- Nb2AlC MAX phase: r²SCAN, intrinsic part, bands filled at 300 K spin Hall conductivity in r2SCAN with the spin along its own flow 34 ħ/e S/cm, spin Hall conductivity in r2SCAN -120 ħ/e S/cm